DFT results

DD-PBE0 on HSE06 geometries run on wurtzite AlN (P63mc), Li on Al's site next to Mg on Al's site, charge -1, spin 1, about Cs symmetry, nucleus: Al with 4 N at 1.87 to 1.91 Å, 5.0 Å from the atom with the most spin finished: quadrupole coupling eQVzz/h of ²⁷Al = 5.61 MHz, net spin on the atom (in its Voronoi cell) = 0.000 electrons
r²SCAN run on Ga at the Σ11 (113)[1-10] symmetric tilt grain boundary in fcc Al, substituting on the most open Al site, one solute atom per 0.93 nm² (remark: this method missed its lab check) finished: segregation energy from a substitutional site in bulk Al (negative if bound) = -0.05 eV
HSE06 on r2SCAN geometries run on amorphous phase of In-Ga-Zn-O with 3:2:1 cation stoichiometry, In atom (neighbours O at 2.01, 2.05, 2.07, 2.25 and 2.44 Å; nearest metal In at 3.06 Å; 2.28 Å from the defect) at an O vacancy (charge +2; the missing O was bonded to 3 In and 1 Ga; nearest metals In at 2.3 Å, In at 2.4 Å, Ga at 2.4 Å, In at 2.5 Å and Ga at 3.7 Å) (remark: such values missed their lab check, which had only other elements; a learned potential made the glass) finished: quadrupole coupling C_Q of ¹¹⁵In = -366 MHz, field-gradient asymmetry η = 0.60
r²SCAN run on B interstitial in a-Ru37Ta37N26, inserted into the largest voids, then relaxed, average over sites (remark: this method missed its lab check; a learned potential made the glass; some hops end in hardly any well; single hops understate the barrier to diffusion) finished: barrier of the easiest single hop = 1.22 eV, solution energy at the easiest hop's saddle (against bulk B) = 1.42 eV